First-principles data

Ge (space group Fd-3m), in shear on (001) along [100], other stresses relaxed
functional: RPBE
true shear stress (at 1.4% shear strain): 0.73 GPa
true shear stress (at 3.5% shear strain): 1.80 GPa
true shear stress (at 7% shear strain): 3.58 GPa
true shear stress (at 10.5% shear strain): 5.10 GPa
true shear stress (at 14% shear strain): 6.47 GPa
true shear stress (at 17.5% shear strain): 7.68 GPa

Si (space group Fd-3m), ordered alloy with B on 1 of 32 Si sites, neutral Si31B cell of symmetry I-43m, in shear on (111) along [11-2], other stresses relaxed
functional: DFT (PBEsol)
true shear stress (at 1.4% shear strain): 0.65 GPa
true shear stress (at 3.5% shear strain): 1.62 GPa
true shear stress (at 7% shear strain): 3.14 GPa
true shear stress (at 10.5% shear strain): 4.52 GPa
true shear stress (at 14% shear strain): 5.53 GPa
true shear stress (at 17.5% shear strain): 6.19 GPa

titanium mononitride (TiN) (space group No. 225), (110)[1-10] shear at a constant hydrostatic pressure of 4 GPa, other stress components relaxed, stress and strain relative to the hydrostatic state
functional: DFT (PBEsol)
true shear stress (at 1.4% shear strain): 3.96 GPa
true shear stress (at 3.5% shear strain): 9.61 GPa
true shear stress (at 7% shear strain): 18.3 GPa
true shear stress (at 10.5% shear strain): 26.1 GPa

aluminium nitride (AlN) (space group No. 186), ordered alloy formed by replacing 1 out of every 8 Al atoms with Zn, wurtzite, charge-neutral Al7ZnN8 supercell, space group P3m1, (10-10)[-12-10] shear, other stress components relaxed
functional: RPBE
remark: the magnetic moment jumps along the path
true shear stress (at 1.4% shear strain): 1.22 GPa
true shear stress (at 3.5% shear strain): 3.03 GPa
true shear stress (at 7% shear strain): 5.99 GPa
true shear stress (at 10.5% shear strain): 8.69 GPa
true shear stress (at 14% shear strain): 11.4 GPa
true shear stress (at 17.5% shear strain): 13.6 GPa

ruthenium metal (Ru) (space group No. 194), fully relaxed (11-22)[11-2-3] shear deformation
functional: r2SCAN meta-GGA
true shear stress (at 1.4% shear strain): 3.05 GPa
true shear stress (at 3.5% shear strain): 7.55 GPa
true shear stress (at 7% shear strain): 14.4 GPa
true shear stress (at 10.5% shear strain): 19.8 GPa
true shear stress (at 14% shear strain): 23.1 GPa
true shear stress (at 17.5% shear strain): 23.8 GPa

nickel (Ni) (space group No. 225), fully relaxed (111)[11-2] shear deformation
functional: RPBE
true shear stress (at 15.8% shear strain): 4.88 GPa
true shear stress (at 17.5% shear strain): 4.71 GPa

indium(III) phosphide (InP) (space group No. 216), fully relaxed (111)[1-10] shear deformation
functional: RPBE
true shear stress (at 1.4% shear strain): 0.34 GPa
true shear stress (at 3.5% shear strain): 0.85 GPa
true shear stress (at 7% shear strain): 1.67 GPa
true shear stress (at 10.5% shear strain): 2.43 GPa
true shear stress (at 14% shear strain): 3.11 GPa
true shear stress (at 17.5% shear strain): 3.70 GPa

gallium(III) nitride (GaN) (space group No. 186), wurtzite phase, under pure shear stress on the (0001) plane in the [1-100] direction
functional: DFT (PBEsol)
true shear stress (at 21% shear strain): 16.0 GPa
true shear stress (at 24.5% shear strain): 17.6 GPa
true shear stress (at 28% shear strain): 18.8 GPa
true shear stress (at 31.5% shear strain): 19.6 GPa
true shear stress (at 33.1% shear strain): 19.7 GPa
true shear stress (at 35% shear strain): 19.5 GPa

gallia (Ga2O3) (space group No. 12), beta gallium oxide type, a longest, b shortest, beta = 104 deg, shear loading on (100) parallel to [001], all other strains free to relax
functional: DFT (PBEsol)
true shear stress (at 21% shear strain): 14.9 GPa
true shear stress (at 22.8% shear strain): 15.0 GPa

zirconium boride (ZrB2) (space group No. 191), AlB2-type phase, under pure shear stress on (11-20) along [0001]
functional: DFT (PBEsol)
true shear stress (at 21% shear strain): 45.8 GPa

aluminium oxide (Al2O3) (space group No. 167), corundum structure, (0001)[2-1-10] shear, all other stress components relaxed
functional: RPBE
true shear stress (at 1.4% shear strain): 1.67 GPa
true shear stress (at 3.5% shear strain): 4.13 GPa
true shear stress (at 7% shear strain): 7.99 GPa
true shear stress (at 10.5% shear strain): 11.2 GPa
true shear stress (at 14% shear strain): 13.5 GPa
true shear stress (at 16.1% shear strain): 14.1 GPa

tantalum mononitride (TaN) (space group No. 187), WC-type phase, under pure shear stress on (10-11) along [-12-10]
functional: DFT (PBEsol)
true shear stress (at 19.2% shear strain): 31.2 GPa
true shear stress (at 21% shear strain): 29.9 GPa

molybdenum (Mo) (space group No. 229), fully relaxed (112)[-1-11] shear deformation
functional: RPBE
true shear stress (at 1.4% shear strain): 1.75 GPa
true shear stress (at 3.5% shear strain): 4.38 GPa
true shear stress (at 7% shear strain): 8.37 GPa
true shear stress (at 10.5% shear strain): 11.8 GPa
true shear stress (at 14% shear strain): 14.0 GPa
true shear stress (at 17.5% shear strain): 14.8 GPa

RuAl (space group Pm-3m), in shear on (123) along [-1-11], other stresses relaxed
functional: DFT (PBEsol)
true shear stress (at 1.4% shear strain): 1.37 GPa
true shear stress (at 3.5% shear strain): 3.39 GPa
true shear stress (at 7% shear strain): 6.63 GPa
true shear stress (at 10.5% shear strain): 9.64 GPa
true shear stress (at 14% shear strain): 12.3 GPa
true shear stress (at 17.5% shear strain): 14.4 GPa

cadmium(II) telluride (CdTe) (space group No. 216), fully relaxed (111)[1-10] shear deformation
functional: DFT (PBEsol)
true shear stress (at 1.4% shear strain): 0.16 GPa
true shear stress (at 3.5% shear strain): 0.37 GPa
true shear stress (at 7% shear strain): 0.72 GPa
true shear stress (at 10.5% shear strain): 1.05 GPa
true shear stress (at 14% shear strain): 1.34 GPa
true shear stress (at 17.5% shear strain): 1.57 GPa

trisilicon tetranitride (Si3N4) (space group No. 176), β-Si3N4 structure, (01-10)[0001] shear, other stress components relaxed
functional: DFT (PBEsol)
true shear stress (at 21% shear strain): 17.3 GPa
true shear stress (at 22.8% shear strain): 17.8 GPa
true shear stress (at 23.6% shear strain): 17.6 GPa

elemental silver (Ag) (space group No. 225), fully relaxed (111)[11-2] shear deformation
functional: DFT (PBEsol)
true shear stress (at 17.5% shear strain): 1.45 GPa
true shear stress (at 21% shear strain): 1.23 GPa

zirconium oxide (ZrO2) (space group No. 137), tetragonal structure, in shear on (011) along [100], other stresses relaxed
functional: DFT (PBEsol)
true shear stress (at 5.2% shear strain): -0.16 GPa
true shear stress (at 7% shear strain): -3.09 GPa

metallic rhodium (Rh) (space group No. 225), (111)[11-2] shear at a constant hydrostatic pressure of 4 GPa, other stress components relaxed, stress and strain relative to the hydrostatic state
functional: DFT (PBEsol)
true shear stress (at 15.7% shear strain): 14.5 GPa
true shear stress (at 17.5% shear strain): 14.3 GPa
true shear stress (at 21% shear strain): 12.4 GPa

nickel monoaluminide (NiAl) (space group No. 221), fully relaxed (112)[-1-11] shear deformation
functional: r2SCAN meta-GGA
true shear stress (at 42% shear strain): 8.34 GPa
true shear stress (at 45.5% shear strain): 8.35 GPa
true shear stress (at 49% shear strain): 8.24 GPa
true shear stress (at 52.5% shear strain): 8.08 GPa

silicon dioxide (SiO2) (space group No. 152), α-quartz phase, sheared on the (01-11) plane in the [-12-1-3] direction, remaining stresses relaxed to zero
functional: r2SCAN meta-GGA
remark: the indices depend on the axes' setting, which may be turned 180° about c from the usual one
true shear stress (at 42% shear strain): 15.5 GPa
true shear stress (at 43% shear strain): 15.5 GPa
true shear stress (at 43.8% shear strain): 15.5 GPa
true shear stress (at 44.6% shear strain): 15.2 GPa
true shear stress (at 45.5% shear strain): 16.4 GPa

niobium metal (Nb) (space group No. 229), fully relaxed (123)[-1-11] shear deformation
functional: RPBE
true shear stress (at 19.2% shear strain): 5.99 GPa
true shear stress (at 21% shear strain): 6.05 GPa
true shear stress (at 22.8% shear strain): 5.88 GPa
true shear stress (at 24.5% shear strain): 5.41 GPa

carbon (C) (space group No. 227), shear plane (111), shear direction [11-2], isotropic tension held at 2 GPa, remaining stresses relaxed, with the hydrostatically expanded crystal as the stress and strain reference
functional: RPBE
true shear stress (at 1.4% shear strain): 6.63 GPa
true shear stress (at 3.5% shear strain): 16.3 GPa
true shear stress (at 7% shear strain): 31.3 GPa
true shear stress (at 10.5% shear strain): 45.0 GPa
true shear stress (at 14% shear strain): 57.2 GPa
true shear stress (at 17.5% shear strain): 67.7 GPa

platinum (Pt) (space group No. 225), fully relaxed (110)[001] shear deformation
functional: RPBE
remark: sensitive to the electronic smearing; past the first instability in r2SCAN
true shear stress (at 7% shear strain): 3.43 GPa
true shear stress (at 10.5% shear strain): 4.60 GPa
true shear stress (at 14% shear strain): 5.34 GPa
true shear stress (at 16% shear strain): 5.45 GPa
true shear stress (at 17.5% shear strain): 5.38 GPa
true shear stress (at 19.2% shear strain): 5.20 GPa